Crystal & Symmetry & System & Method & Remark & Result \\
\hline
CoSi(100) slab with one Ga atom substituted at the Si site 3.0 Å below its Co/Si-terminated surface & - & - & r2SCAN+rVV10 on rescaled rev-vdW-DF2 geometries & the same calculation in rev-vdW-DF2 missed its lab check on pure metals; the slab may have a lower magnetic state & seg. energy (ref. like site at depth 4.4 Å, negative favors this site) 0.01 eV \\
InN (indium nitride) & No. 186 & Ti replacing In at the I$_1$ fault, (0001) plane,, net charge +1 e & PBEsol on r2SCAN geometries & not checked against measurements & dopant segregation energy at the site closest to the fault plane, taken from the side of the polar fault with the lower dopant energy, negative values meaning segregation is favored 0.049 eV; dopant segregation energy at the most favorable site near the fault, taken from the side of the polar fault with the lower dopant energy, negative values meaning segregation is favored 0.008 eV \\
ZnO (zinc oxide) & No. 186 & Se replacing O at the I$_1$ fault, (0001) plane,, net charge 0 e & DFT-r2SCAN & not checked against measurements & segregation energy at the site closest to the fault plane (negative = bound) -0.058 eV; minimum segregation energy among sites near the fault, negative if attractive -0.068 eV; Δγ per 1% of sites (dilute random solution estimate) -0.7 mJ/m² \\
GaN (gallium nitride) & No. 186 & zirconium at a substitutional gallium site at the extrinsic stacking fault on the (0001) plane, net charge +1 e & HSE06 on r2SCAN geometries & not checked against measurements & dopant segregation energy at the site closest to the fault plane, taken from the side of the polar fault with the lower dopant energy, negative values meaning segregation is favored 0.232 eV; dopant segregation energy at the most favorable site near the fault, taken from the side of the polar fault with the lower dopant energy, negative values meaning segregation is favored 0.035 eV \\
Cu (copper) & No. 225 & As substituting for Cu at the unstable stacking fault for 1/2[1$\bar{1}$0] slip on (110) & RPBE on r2SCAN geometries & not checked against measurements & segregation energy at the site closest to the fault plane (negative = bound) -0.360 eV \\
Sb in place of one Ti atom in the top plane of the Ti(0001) surface & - & - & rev-vdW-DF2 & this method missed its lab check on pure metals; magnetic, but relaxed without spin; reference state: magnetic, but relaxed without spin & seg. energy (ref. like site at depth 4.5 Å, negative favors this site) -1.51 eV \\
Ir (iridium) & No. 225 & substitutional In solute on the Ir site at a coherent (111) twin boundary & RPBE on r2SCAN geometries & not checked against measurements & segregation energy at the site closest to the fault plane (negative = bound) -0.127 eV \\
Au (gold) & No. 225 & Sn_Au at the (111) intrinsic stacking fault & RPBE on rescaled r2SCAN geometries (VASP) & not checked against measurements & segregation energy at the site closest to the fault plane (negative = bound) -0.074 eV \\
RuAl & Pm-3m & Co on Al's site at the antiphase boundary on (110), with a shift of 1/2[1-11], after sliding sideways from the ideal structure & RPBE on r2SCAN geometries & not checked against measurements & segregation energy at the site closest to the fault plane (negative = bound) -0.243 eV \\
RhAl (rhodium aluminide) & No. 221 & V substituting for Al at the (110) antiphase boundary, shift vector 1/2[1$\bar{1}$1], laterally offset from the ideal fault structure & RPBE on r2SCAN geometries & not checked against measurements; the guest's magnetic state differs between sites & segregation energy at the site closest to the fault plane (negative = bound) -0.478 eV \\
substitutional Ge on the Ta site 0.6 Å below the N-terminated ε-TaN(10$\bar{1}$1) surface & - & Ge does not stay on-site when relaxed & rev-vdW-DF2 & this method missed its lab check on pure metals; reference state: metastable, as a structure with a displaced host atom lies lower & seg. energy (ref. like site at depth 3.7 Å, negative favors this site) -3.99 eV \\
Rh (rhodium) & No. 225 & substitutional Ga solute on the Rh site at a coherent (111) twin boundary & PBEsol on r2SCAN geometries & not checked against measurements & segregation energy at the site closest to the fault plane (negative = bound) -0.076 eV; minimum segregation energy among sites near the fault, negative if attractive -0.056 eV \\
F in place of one Ti atom in the top plane of the Si/Ti-terminated C54-TiSi2(131) surface & - & lattice parameters a < b < c, F moves off the lattice site on relaxation & rev-vdW-DF2 & this method missed its lab check on pure metals; metastable, as the impurity lies lower away from the site; reference state: a host atom moved far off its site & seg. energy (ref. like site at depth 4.6 Å, negative favors this site) -3.61 eV \\
Ag & Fm-3m & Se on Ag's site at the coherent twin boundary on (111) & r2SCAN (VASP) & not checked against measurements & segregation energy at the site closest to the fault plane (negative = bound) -0.026 eV \\
SiC & P63mc & Ge on Si's site at the double Shockley stacking fault (6,2) on (0001), 4H polytype, Zhdanov numbers counted towards the Si face, charge 0 & r2SCAN (VASP) & not checked against measurements & ΔE$_{seg}$ = E(site nearest fault plane) − E(bulk hexagonal site) 0.018 eV \\
GaSb & F-43m & C on Ga's site at the intrinsic stacking fault on (111), charge +1 & PBEsol on r2SCAN geometries & not checked against measurements & dopant segregation energy at the site closest to the fault plane, taken from the side of the polar fault with the lower dopant energy, negative values meaning segregation is favored -0.003 eV; dopant segregation energy at the most favorable site near the fault, taken from the side of the polar fault with the lower dopant energy, negative values meaning segregation is favored -0.007 eV \\
Ru & P63/mmc & Ta on Ru's site at the I1 stacking fault on (0001) & RPBE on r2SCAN geometries & not checked against measurements & segregation energy at the site closest to the fault plane (negative = bound) -0.182 eV \\
B in place of one Si atom 0.6 Å below the Ni-terminated δ-Ni2Si(100) surface & - & axes b < a < c & r2SCAN+rVV10 on rescaled rev-vdW-DF2 geometries & the same calculation in rev-vdW-DF2 missed its lab check on pure metals & seg. energy (ref. like site at depth 3.5 Å, negative favors this site) 0.27 eV \\
O in place of one Ti atom 2.2 Å below the TiN(100) surface & - & O does not stay on-site when relaxed & BEEF-vdW on rescaled rev-vdW-DF2 geometries & the same calculation in rev-vdW-DF2 missed its lab check on pure metals; run without spin, though it may be magnetic; reference state: run without spin, though it may be magnetic & seg. energy (ref. like site at depth 4.2 Å, negative favors this site) -1.36 eV \\
BN & F-43m & Ca on B's site at the intrinsic stacking fault on (111), charge -1 & PBEsol on r2SCAN geometries & not checked against measurements & dopant segregation energy at the site closest to the fault plane, taken from the side of the polar fault with the lower dopant energy, negative values meaning segregation is favored -0.902 eV \\
Sb_Si in IrSi(011) (Si-terminated, top-plane site) & - & c > a > b cell setting & RPBE on rescaled rev-vdW-DF2 geometries & the same calculation in rev-vdW-DF2 missed its lab check on pure metals; reference state: a whole plane shifted sideways, so it may depend on the slab's size & seg. energy (ref. like site at depth 4.5 Å, negative favors this site) -1.55 eV \\
MoSi2 & I4/mmm & Se on Si's site at the stacking fault on (110), with a shift of 1/4[1-11] & RPBE on r2SCAN geometries & not checked against measurements & segregation energy at the site closest to the fault plane (negative = bound) 0.477 eV; minimum segregation energy among sites near the fault, negative if attractive 0.057 eV \\
Mo (molybdenum) & No. 229 & substitutional Mg solute on the Mo site at a coherent (112) twin boundary & RPBE on r2SCAN geometries & not checked against measurements & segregation energy at the site closest to the fault plane (negative = bound) 0.029 eV; minimum segregation energy among sites near the fault, negative if attractive -0.002 eV \\
Pt & Fm-3m & Bi on Pt's site at the top of the slip by 1/6[11-2] on (111) & DFT-r2SCAN & not checked against measurements & segregation energy at the site closest to the fault plane (negative = bound) -0.356 eV; Δγ per 1% of sites (dilute random solution estimate) -16.8 mJ/m² \\
AlSb & F-43m & C on Al's site at the intrinsic stacking fault on (111), charge +1 & HSE06 on r2SCAN geometries (VASP) & not checked against measurements; uncertain by about 0.005 eV from the potential step across the fault & dopant segregation energy at the site closest to the fault plane, taken from the side of the polar fault with the lower dopant energy, negative values meaning segregation is favored 0.007 eV; dopant segregation energy at the most favorable site near the fault, taken from the side of the polar fault with the lower dopant energy, negative values meaning segregation is favored -0.020 eV \\
WSi$_2$ (tungsten disilicide) & No. 139 & As_Si at the (110) stacking fault, 1/4[1$\bar{1}$1] translation across the fault plane & RPBE on r2SCAN geometries & not checked against measurements & segregation energy at the site closest to the fault plane (negative = bound) 0.241 eV; minimum segregation energy among sites near the fault, negative if attractive 0.029 eV \\
N in place of one Cu atom 1.0 Å below the Al-terminated θ-CuAl2(001) surface & - & N relaxes off the site & r2SCAN+rVV10 on rescaled rev-vdW-DF2 geometries & the same calculation in rev-vdW-DF2 missed its lab check on pure metals; metastable, as a structure with a displaced host atom lies lower; reference state: metastable, as the impurity lies lower away from the site & seg. energy (ref. like site at depth 3.5 Å, negative favors this site) -1.03 eV \\
BP & F-43m & Cd on B's site at the coherent twin boundary on (111), a rotation twin, charge -1 & HSE06 on r2SCAN geometries (VASP) & not checked against measurements; uncertain by about 0.005 eV from the potential step across the fault & dopant segregation energy at the site closest to the fault plane, taken from the side of the polar fault with the lower dopant energy, negative values meaning segregation is favored -0.186 eV \\
Si (silicon) & No. 227 & Zr_Si at the (111) intrinsic stacking fault, net charge 0 e & r2SCAN (VASP) & not checked against measurements; a lower structure may be missing & segregation energy at the site closest to the fault plane (negative = bound) -0.511 eV; minimum segregation energy among sites near the fault, negative if attractive -0.519 eV; Δγ per 1% of sites (dilute random solution estimate) -22.8 mJ/m² \\
AlN (aluminum nitride) & No. 186 & selenium on the nitrogen site at the (10$\bar{1}$0) inversion domain boundary (IDB*), net charge +1 e & PBEsol on r2SCAN geometries & not checked against measurements & segregation energy at the site closest to the fault plane (negative = bound) 0.075 eV; minimum segregation energy among sites near the fault, negative if attractive -0.081 eV \\
Si-terminated MnP-type RhSi(011) with one Si atom replaced by Hf at a depth of 2.6 Å & - & c > a > b cell setting & r2SCAN+rVV10 on rescaled rev-vdW-DF2 geometries & the same calculation in rev-vdW-DF2 missed its lab check on pure metals; reference state: a whole plane shifted sideways, so it may depend on the slab's size & seg. energy (ref. like site at depth 4.2 Å, negative favors this site) -1.02 eV \\
one tin atom incorporated on the cobalt sublattice of CoSi$_2$ at 0.7 Å below the silicon-terminated (111) face & - & Sn does not stay on-site when relaxed & r2SCAN+rVV10 on rescaled rev-vdW-DF2 geometries & the same calculation in rev-vdW-DF2 missed its lab check on pure metals; the thin clean slab is slightly more stable with its upper planes slid; reference state: metastable, as a structure with a displaced host atom lies lower & seg. energy (ref. like site at depth 3.8 Å, negative favors this site) -2.67 eV \\